Calculated properties

## BFe6In2 [P-62m]
LDA results
volume: 12.3 Å³ per atom

## SSeZn2 [R3m]
Stillinger-Weber (force field) results
volume: 21.4 Å³ per atom

## ZrTi3Au4In8 [I4/mmm]
SOGGA results
volume: 18.8 Å³ per atom

## Pt3Se4Te2 [Cm]
r2SCAN+D3(BJ)-ATM results
volume: 22.3 Å³ per atom